First-principles data

Task: estimate the a collision-limit estimate on CCSD(T)//PBE0-D3(BJ) result for the gas-phase reaction BiMe2(NHMe) → BiMe2 + NHMe (remark: not checked against measurements).
Answer: common logarithm of an upper bound on the high-pressure-limit rate constant in s⁻¹ at 200 °C -4.1, common logarithm of an upper bound on the high-pressure-limit rate constant in s⁻¹ at 300 °C -0.2 and common logarithm of an upper bound on the high-pressure-limit rate constant in s⁻¹ at 400 °C 2.6

Q: What does a collision-limit estimate on CCSD(T)//PBE0-D3(BJ) give for the gas-phase reaction MoCl5(OSiMe3) → MoCl5 + OSiMe3 (remark: not checked against measurements)?
A: The common logarithm of an upper bound on the high-pressure-limit rate constant in s⁻¹ at 200 °C is -8.7, the common logarithm of an upper bound on the high-pressure-limit rate constant in s⁻¹ at 300 °C is -3.7 and the common logarithm of an upper bound on the high-pressure-limit rate constant in s⁻¹ at 400 °C is -0.2.

Task: estimate the a collision-limit estimate on ωB97M-V//PBE0-D3(BJ) result for the gas-phase reaction Cu(acac)(C2Me2) → Cu(acac) + butyne (C2Me2: 2-butyne, acac: acetylacetonato, butyne: 2-butyne) (remark: not checked against measurements).
Answer: common logarithm of an upper bound on the high-pressure-limit rate constant in s⁻¹ at 200 °C 2.3, common logarithm of an upper bound on the high-pressure-limit rate constant in s⁻¹ at 300 °C 5.2 and common logarithm of an upper bound on the high-pressure-limit rate constant in s⁻¹ at 400 °C 7.2

Task: estimate the a collision-limit estimate on CCSD(T)//PBE0-D3(BJ) result for the gas-phase reaction MnCp(CO)2(N2) → MnCp(CO)2 + N2 (remark: not checked against measurements; a ground state's spin is unsure).
Answer: common logarithm of an upper bound on the high-pressure-limit rate constant in s⁻¹ at 200 °C 6.0, common logarithm of an upper bound on the high-pressure-limit rate constant in s⁻¹ at 300 °C 8.2 and common logarithm of an upper bound on the high-pressure-limit rate constant in s⁻¹ at 400 °C 9.7

Q: What does a collision-limit estimate on r2SCAN-D4//PBE0-D3(BJ) give for the gas-phase reaction SrMe2 → SrMe + Me (remark: not checked against measurements)?
A: The common logarithm of an upper bound on the high-pressure-limit rate constant in s⁻¹ at 200 °C is -3.3, the common logarithm of an upper bound on the high-pressure-limit rate constant in s⁻¹ at 300 °C is 0.1 and the common logarithm of an upper bound on the high-pressure-limit rate constant in s⁻¹ at 400 °C is 2.5.

Task: estimate the a collision-limit estimate on r2SCAN-D4//PBE0-D3(BJ) result for the gas-phase reaction Co(nacnac)3 → Co(nacnac)2 + nacnac (nacnac: N,N'-dimethyl-2,4-pentanediiminato) (remark: not checked against measurements; the functionals disagree widely; at the collision or kT/h limit).
Answer: common logarithm of an upper bound on the high-pressure-limit rate constant in s⁻¹ at 400 °C 13.1

Q: What does a collision-limit estimate on CCSD(T)//PBE0-D3(BJ) give for the gas-phase reaction SbMe2Ph → SbMe2 + Ph (remark: not checked against measurements)?
A: The common logarithm of an upper bound on the high-pressure-limit rate constant in s⁻¹ at 200 °C is -13.3, the common logarithm of an upper bound on the high-pressure-limit rate constant in s⁻¹ at 300 °C is -7.6 and the common logarithm of an upper bound on the high-pressure-limit rate constant in s⁻¹ at 400 °C is -3.7.

Q: What does a collision-limit estimate on r2SCAN-D4//PBE0-D3(BJ) give for the gas-phase reaction BMe2(NEt2) → BMe(NEt2) + Me (remark: not checked against measurements)?
A: The common logarithm of an upper bound on the high-pressure-limit rate constant in s⁻¹ at 200 °C is -24.4, the common logarithm of an upper bound on the high-pressure-limit rate constant in s⁻¹ at 300 °C is -16.8 and the common logarithm of an upper bound on the high-pressure-limit rate constant in s⁻¹ at 400 °C is -11.5.

Q: What does a collision-limit estimate on ωB97M-V//PBE0-D3(BJ) give for the gas-phase reaction Fe(iPr-amd)2 → Fe(iPr-amd) + iPr-amd (iPr-amd: N,N'-diisopropylacetamidinato) (remark: not checked against measurements; a ground state's spin is unsure)?
A: The common logarithm of an upper bound on the high-pressure-limit rate constant in s⁻¹ at 200 °C is -26.2, the common logarithm of an upper bound on the high-pressure-limit rate constant in s⁻¹ at 300 °C is -17.9 and the common logarithm of an upper bound on the high-pressure-limit rate constant in s⁻¹ at 400 °C is -12.0.

Task: estimate the a collision-limit estimate on ωB97M(2)//PBE0-D3(BJ) result for the gas-phase reaction Fe(cod)(CO)3 → Fe(cod)(CO)2 + CO (cod: 1,5-cyclooctadiene) (remark: not checked against measurements; far from the other functionals).
Answer: common logarithm of an upper bound on the high-pressure-limit rate constant in s⁻¹ at 200 °C -11.6, common logarithm of an upper bound on the high-pressure-limit rate constant in s⁻¹ at 300 °C -6.3 and common logarithm of an upper bound on the high-pressure-limit rate constant in s⁻¹ at 400 °C -2.6

Task: estimate the a collision-limit estimate on ωB97M-V//PBE0-D3(BJ) result for the gas-phase reaction [GaI3]2 → 2 GaI3 (remark: not checked against measurements; at the collision or kT/h limit).
Answer: common logarithm of an upper bound on the high-pressure-limit rate constant in s⁻¹ at 400 °C 13.1

Task: estimate the a collision-limit estimate on CCSD(T)//PBE0-D3(BJ) result for the gas-phase reaction SnH3(SiMe3) → SnH3 + SiMe3 (remark: not checked against measurements).
Answer: common logarithm of an upper bound on the high-pressure-limit rate constant in s⁻¹ at 200 °C -13.5, common logarithm of an upper bound on the high-pressure-limit rate constant in s⁻¹ at 300 °C -8.0 and common logarithm of an upper bound on the high-pressure-limit rate constant in s⁻¹ at 400 °C -4.1

Q: What does a collision-limit estimate on PBE0-D3(BJ) give for the gas-phase reaction Si(CH2Ph)(OMe)3 → Si(OMe)3 + CH2Ph (remark: not checked against measurements)?
A: The common logarithm of an upper bound on the high-pressure-limit rate constant in s⁻¹ at 200 °C is -17.2, the common logarithm of an upper bound on the high-pressure-limit rate constant in s⁻¹ at 300 °C is -10.6 and the common logarithm of an upper bound on the high-pressure-limit rate constant in s⁻¹ at 400 °C is -6.0.

Task: estimate the a collision-limit estimate on r2SCAN-D4//PBE0-D3(BJ) result for the gas-phase reaction Zr(SiMe3)4 → Zr(SiMe3)3 + SiMe3 (remark: not checked against measurements).
Answer: common logarithm of an upper bound on the high-pressure-limit rate constant in s⁻¹ at 200 °C -4.6, common logarithm of an upper bound on the high-pressure-limit rate constant in s⁻¹ at 300 °C -0.3 and common logarithm of an upper bound on the high-pressure-limit rate constant in s⁻¹ at 400 °C 2.8

Q: What does a collision-limit estimate on ωB97M(2)//PBE0-D3(BJ) give for the gas-phase reaction Ba(acac)2 → Ba(acac) + acac (acac: acetylacetonato) (remark: not checked against measurements)?
A: The common logarithm of an upper bound on the high-pressure-limit rate constant in s⁻¹ at 200 °C is -31.9, the common logarithm of an upper bound on the high-pressure-limit rate constant in s⁻¹ at 300 °C is -22.8 and the common logarithm of an upper bound on the high-pressure-limit rate constant in s⁻¹ at 400 °C is -16.4.

Q: What does a collision-limit estimate on ωB97M(2)//PBE0-D3(BJ) give for the gas-phase reaction GeCl(NMe2)3 → GeCl(NMe2)2 + NMe2 (remark: not checked against measurements)?
A: The common logarithm of an upper bound on the high-pressure-limit rate constant in s⁻¹ at 200 °C is -13.9, the common logarithm of an upper bound on the high-pressure-limit rate constant in s⁻¹ at 300 °C is -7.9 and the common logarithm of an upper bound on the high-pressure-limit rate constant in s⁻¹ at 400 °C is -3.7.

Task: estimate the a collision-limit estimate on CCSD(T)//PBE0-D3(BJ) result for the gas-phase reaction SnCl2(OH)2 → SnCl2(OH) + OH (remark: not checked against measurements).
Answer: common logarithm of an upper bound on the high-pressure-limit rate constant in s⁻¹ at 200 °C -22.1, common logarithm of an upper bound on the high-pressure-limit rate constant in s⁻¹ at 300 °C -15.1 and common logarithm of an upper bound on the high-pressure-limit rate constant in s⁻¹ at 400 °C -10.2

Q: What does a collision-limit estimate on PBE0-D3(BJ) give for the gas-phase reaction Ge(CH2tBu)Cl3 → GeCl3 + CH2tBu (remark: not checked against measurements)?
A: The common logarithm of an upper bound on the high-pressure-limit rate constant in s⁻¹ at 200 °C is -13.7, the common logarithm of an upper bound on the high-pressure-limit rate constant in s⁻¹ at 300 °C is -7.7 and the common logarithm of an upper bound on the high-pressure-limit rate constant in s⁻¹ at 400 °C is -3.5.

Q: What does a collision-limit estimate on ωB97M(2)//PBE0-D3(BJ) give for the gas-phase reaction GeMe2F2 → GeMe2F + F (remark: not checked against measurements)?
A: The common logarithm of an upper bound on the high-pressure-limit rate constant in s⁻¹ at 200 °C is -44.0, the common logarithm of an upper bound on the high-pressure-limit rate constant in s⁻¹ at 300 °C is -33.3 and the common logarithm of an upper bound on the high-pressure-limit rate constant in s⁻¹ at 400 °C is -25.7.

Task: estimate the a collision-limit estimate on ωB97M(2)//PBE0-D3(BJ) result for the gas-phase reaction InHEt2 → InHEt + Et (remark: not checked against measurements).
Answer: common logarithm of an upper bound on the high-pressure-limit rate constant in s⁻¹ at 200 °C -7.7, common logarithm of an upper bound on the high-pressure-limit rate constant in s⁻¹ at 300 °C -2.9 and common logarithm of an upper bound on the high-pressure-limit rate constant in s⁻¹ at 400 °C 0.5

Task: estimate the a collision-limit estimate on CCSD(T)//PBE0-D3(BJ) result for the gas-phase reaction GaMe2(hfac) → GaMe2 + hfac (hfac: hexafluoroacetylacetonato) (remark: not checked against measurements).
Answer: common logarithm of an upper bound on the high-pressure-limit rate constant in s⁻¹ at 200 °C -32.1, common logarithm of an upper bound on the high-pressure-limit rate constant in s⁻¹ at 300 °C -22.9 and common logarithm of an upper bound on the high-pressure-limit rate constant in s⁻¹ at 400 °C -16.4

Task: estimate the a collision-limit estimate on r2SCAN-D4//PBE0-D3(BJ) result for the gas-phase reaction [GaH2Br]2 → 2 GaH2Br (remark: not checked against measurements).
Answer: common logarithm of an upper bound on the high-pressure-limit rate constant in s⁻¹ at 200 °C 6.3, common logarithm of an upper bound on the high-pressure-limit rate constant in s⁻¹ at 300 °C 8.3 and common logarithm of an upper bound on the high-pressure-limit rate constant in s⁻¹ at 400 °C 9.7

Q: What does a collision-limit estimate on r2SCAN-D4//PBE0-D3(BJ) give for the gas-phase reaction Si(OH)3 → Si(OH)2 + OH (remark: not checked against measurements)?
A: The common logarithm of an upper bound on the high-pressure-limit rate constant in s⁻¹ at 200 °C is -21.6, the common logarithm of an upper bound on the high-pressure-limit rate constant in s⁻¹ at 300 °C is -14.9 and the common logarithm of an upper bound on the high-pressure-limit rate constant in s⁻¹ at 400 °C is -10.2.

Task: estimate the a collision-limit estimate on PBE0-D3(BJ) result for the gas-phase reaction BMe2(SiCl3) → BMe2 + SiCl3 (remark: not checked against measurements).
Answer: common logarithm of an upper bound on the high-pressure-limit rate constant in s⁻¹ at 200 °C -20.8, common logarithm of an upper bound on the high-pressure-limit rate constant in s⁻¹ at 300 °C -13.9 and common logarithm of an upper bound on the high-pressure-limit rate constant in s⁻¹ at 400 °C -9.0